* HfO2 (hafnium dioxide), (100) thin film, thickness ~10 Å, Se replacing the outermost O atoms: HSE06@PBE conduction band minimum below the vacuum level 4.48 eV
* YScInN3 in I4mm, titanium substituting for scandium, on 1 of 5 sublattice sites: SevenNet-l3i5 (machine-learned potential) substitution energy E_sub 0.85 eV
* L12 YIn3, (111) surface plane, 7.9 Å thick layer: PBEsol surface energy γ 0.87 J m-2
* HfNiSi2 in Pmn2_1, (100) surface plane, 7.7 Å thick layer: r2SCAN DOS within ~0.2 eV of E_F 0.348 states/eV per atom
* β-moly disilicide, (0001) surface plane, 13.1 Å thick layer: r2SCAN (remark: doubtful: it includes the strain energy of another functional's geometry) surface energy γ 2.13 J m-2
* AlInN2 in P4/mmm: PBEsol calculated bandgap 1.09 eV; vs observed: Al0.5In0.5N (alloy, wurtzite, P63mc): optical gap 2.56 eV (film, sputtered on sapphire, degenerate n-type 10^20-10^21 cm-3, Burstein-Moss shifted)
* SiGe in R-3m: PBE lattice parameter a 3.971 Å, lattice parameter c 19.42 Å, mass density 3.785 g/cc, average nearest-neighbor distance ⟨d_NN⟩ 2.397 Å, closest contact distance among atoms other than hydrogen 2.363 Å
* InGa2Al2Sb5 in R3m, (11-20) surface plane, 4.4 Å thick layer: PET-OMAD-S (machine-learned potential) surface energy γ 0.46 J m-2
* CoFe in C2/m, (100) surface plane, 4.2 Å thick layer: PBE DOS within ~0.2 eV of E_F 1.590 states/eV per atom, spin polarization near the Fermi level -79.78 %, highest spin magnetic moment among all atomic sites 2.917 μ_B
* α-VSO5, neutral oxygen vacancy defect (1-fold site), supercell size: 28 atoms: HSE06 calculated HOMO-LUMO energy gap ΔE_HL 2.117 eV, net μ_spin per cell 6 μ_B, highest spin magnetic moment among all atomic sites 2.106 μ_B
* MnCdV2O7 in C2: r2SCAN (remark: not the ground state) VRH shear modulus G 30.81 GPa, aggregate Young's modulus Y (VRH) 83.39 GPa, highest Γ-point phonon frequency of the simulation cell 882.6 1/cm, highest spin magnetic moment among all atomic sites 4.045 μ_B, mixing enthalpy with respect to C2/m Mn2V2O7 and C2/m Cd2V2O7 1.793 meV atom⁻¹, isotropic Poisson ratio (VRH) 0.353
* BaSi (barium monosilicide) in Cmcm: r2SCAN DOS within ~0.2 eV of E_F 0.248 states/eV per atom
* Al3P2As in P3m1, (11-20) surface plane, 9.8 Å thick layer: PBE (remark: doubtful: it includes the strain energy of another functional's geometry) surface energy γ 0.81 J m-2
* B2 HfRu in Pm-3m, (110) surface, 11.3 Å film: r2SCAN DOS within ~0.2 eV of E_F 0.543 states/eV per atom
* BaTaNb2O6 in Amm2: PBE DOS within ~0.4 eV of E_F 0.331 states/eV per atom
* ordered In0.5Ga0.5Sb in P3m1, (11-20) surface plane, 6.8 Å thick layer: PBEsol (remark: doubtful: it includes the strain energy of another functional's geometry) surface energy γ 0.43 J m-2
* GeSb2Te4 (GST-124) in R-3m, (10-11) surface plane, 7.3 Å thick layer: PBE DOS within ~0.2 eV of E_F 0.509 states/eV per atom
* Ba2N in R-3m, (11-20) surface, 7.8 Å film: MACE-MPA-0 (machine-learned potential) surface energy γ 0.16 J m-2
* eta-AuSn4 in Ccce: PBE DOS within ~0.2 eV of E_F 0.407 states/eV per atom
* InSbTe3 in R3m, nanosheet, 2L: PBE+D3(BJ) (remark: doubtful) conduction band minimum below the vacuum level 4.49 eV
* zinc-blende hafnium monocarbide: LDA VRH shear modulus G 22.53 GPa, aggregate Young's modulus Y (VRH) 64.84 GPa, elastic stiffness constant C11 183.3 GPa, elastic stiffness constant C12 173.9 GPa, elastic stiffness constant C44 54.61 GPa; vs observed: HfC (Fm-3m): shear modulus 179 GPa (ceramic, 298 K, self-bonded sintered compact); HfC (rock salt, Fm-3m): Young's modulus 424 GPa
* InAs (indium(III) arsenide) in P3m1, nitrogen substituting for arsenic, on 1 of 18 sublattice sites: PET-OMat-S+D3(BJ) (machine-learned potential) substitution energy E_sub 1.10 eV
* MnBi (manganese bismuthide) in P6_3/mmc: LDA mean atomic volume 20.7 Å^3/atom
* Ge3Si2C in P3m1, (11-20) surface, 3.7 Å film: PBE+D3(BJ) conduction band minimum below the vacuum level 4.24 eV